Computed values

trimolybdenum silicide (Mo₃Si) in Pm-3n, chlorine in an interstitial position, energetically most favorable site, Cl supplied by HCl precursor, H₂ given off | RPBE on rescaled r2SCAN geometries (remark: not checked against measurements) | dissolution energy neglecting zero-point vibrations 8.45 eV | solution energy with zero-point vibrational energy (ZPVE) evaluated at the r2SCAN level 8.48 eV